Calculated properties

According to HISS, the (110) facet of V8Au in I4/mmm, no. 139 (12.5 Å thick film) has a theoretical bandgap energy of 0.00 eV.
At the r²SCAN+rVV10 level, Li4CaSb2 in R-3m, no. 166 shows a direction-averaged hole mass mh (harmonic mean) of 0.295 m_0.